Computed values

r2SCAN+rVV10 gives AuPS2 (No. 6) a monolayer thickness excluding van der Waals radii of 2.96 Å, an interlayer spacing in the crystal of 4.92 Å and a closest interlayer contact distance of 3.39 Å. r2SCAN+rVV10 gives Hf3S8Sb (No. 166) a monolayer thickness excluding van der Waals radii of 2.87 Å, a layer strain upon isolation from the bulk of 0.0 %, an interlayer spacing in the crystal of 5.96 Å and a closest interlayer contact distance of 3.72 Å. r2SCAN+rVV10 gives Li2O5Te2 (No. 14) a monolayer thickness excluding van der Waals radii of 6.53 Å, an interlayer spacing in the crystal of 8.61 Å and a closest interlayer contact distance of 2.92 Å. r2SCAN+rVV10 gives AgP3Se6 (C2) a monolayer thickness excluding van der Waals radii of 3.70 Å, an interlayer spacing in the crystal of 6.71 Å and a closest interlayer contact distance of 3.83 Å. r2SCAN+rVV10 predicts that Ca2CoIr (No. 160) has a monolayer thickness excluding van der Waals radii of 3.71 Å, a layer strain upon isolation from the bulk of 0.9 %, an interlayer spacing in the crystal of 7.42 Å and a closest interlayer contact distance of 4.23 Å. r2SCAN+rVV10 predicts that TiGeSe4 (Cmc21) has a monolayer thickness excluding van der Waals radii of 6.66 Å, an interlayer spacing in the crystal of 7.49 Å and a closest interlayer contact distance of 3.59 Å. r2SCAN+rVV10 gives LiPdCl4 (P-1) a monolayer thickness excluding van der Waals radii of 2.77 Å, an interlayer spacing in the crystal of 5.66 Å and a closest interlayer contact distance of 3.51 Å. r2SCAN+rVV10 gives NbS3 (No. 14) a monolayer thickness excluding van der Waals radii of 6.22 Å, an interlayer spacing in the crystal of 9.11 Å and a closest interlayer contact distance of 3.55 Å. r2SCAN+rVV10 predicts that S2Ta (No. 166) has a monolayer thickness excluding van der Waals radii of 3.04 Å, a layer strain upon isolation from the bulk of 0.2 %, an interlayer spacing in the crystal of 6.08 Å and a closest interlayer contact distance of 3.61 Å. r2SCAN+rVV10 gives Yb(OH)2Cl (Pnma) a monolayer thickness excluding van der Waals radii of 5.27 Å, an interlayer spacing in the crystal of 6.28 Å and a closest interlayer contact distance of 2.45 Å. r2SCAN+rVV10 predicts that Cu2Se3Zr (No. 11) has a monolayer thickness excluding van der Waals radii of 3.45 Å, a layer strain upon isolation from the bulk of -0.2 %, an interlayer spacing in the crystal of 6.21 Å and a closest interlayer contact distance of 3.68 Å. r2SCAN+rVV10 predicts that C22H24La2O16 (No. 2) has a monolayer thickness excluding van der Waals radii of 12.37 Å, an interlayer spacing in the crystal of 9.30 Å and a closest interlayer contact distance of 1.65 Å. r2SCAN+rVV10 gives GeTe (No. 166) a monolayer thickness excluding van der Waals radii of 1.55 Å, a layer strain upon isolation from the bulk of -2.8 %, an interlayer spacing in the crystal of 4.10 Å and a closest interlayer contact distance of 2.95 Å. r2SCAN+rVV10 predicts that Cl2Zr (No. 160) has a monolayer thickness excluding van der Waals radii of 3.43 Å, a layer strain upon isolation from the bulk of 0.0 %, an interlayer spacing in the crystal of 6.46 Å and a closest interlayer contact distance of 3.61 Å. r2SCAN+rVV10 predicts that AsNbO4 (No. 2) has a monolayer thickness excluding van der Waals radii of 4.13 Å, an interlayer spacing in the crystal of 6.35 Å and a closest interlayer contact distance of 3.27 Å. r2SCAN+rVV10 gives STeZr (No. 186) a monolayer thickness excluding van der Waals radii of 3.18 Å, a layer strain upon isolation from the bulk of 0.0 %, an interlayer spacing in the crystal of 6.42 Å and a closest interlayer contact distance of 3.92 Å. r2SCAN+rVV10 predicts that Ag4S5SeTe2 (No. 38) has a monolayer thickness excluding van der Waals radii of 5.44 Å, an interlayer spacing in the crystal of 8.57 Å and a closest interlayer contact distance of 3.81 Å. r2SCAN+U+rVV10 predicts that NiI3 (R-3) has a monolayer thickness excluding van der Waals radii of 3.25 Å, a layer strain upon isolation from the bulk of 0.0 %, an interlayer spacing in the crystal of 6.87 Å and a closest interlayer contact distance of 4.23 Å. r2SCAN+rVV10 gives YH2Cl (R-3m) a monolayer thickness excluding van der Waals radii of 6.76 Å, a layer strain upon isolation from the bulk of 0.0 %, an interlayer spacing in the crystal of 9.74 Å and a closest interlayer contact distance of 3.67 Å. r2SCAN+rVV10 gives As2O3 (No. 14) a monolayer thickness excluding van der Waals radii of 3.93 Å, an interlayer spacing in the crystal of 6.42 Å and a closest interlayer contact distance of 3.27 Å. r2SCAN+rVV10 gives ClHSZr (No. 160) a monolayer thickness excluding van der Waals radii of 3.39 Å, a layer strain upon isolation from the bulk of 0.0 %, an interlayer spacing in the crystal of 6.41 Å and a closest interlayer contact distance of 3.64 Å. r2SCAN+rVV10 predicts that BaSrZnGa (R3m) has a monolayer thickness excluding van der Waals radii of 4.15 Å, a layer strain upon isolation from the bulk of 1.1 %, an interlayer spacing in the crystal of 8.30 Å and a closest interlayer contact distance of 4.74 Å. r2SCAN+rVV10 predicts that SbSe6Sn3 (No. 11) has a monolayer thickness excluding van der Waals radii of 10.24 Å, an interlayer spacing in the crystal of 8.75 Å and a closest interlayer contact distance of 3.40 Å. r2SCAN+rVV10 predicts that Ni2TiTe3 (P21/m) has a monolayer thickness excluding van der Waals radii of 3.73 Å, a layer strain upon isolation from the bulk of -0.4 %, an interlayer spacing in the crystal of 6.70 Å and a closest interlayer contact distance of 3.85 Å.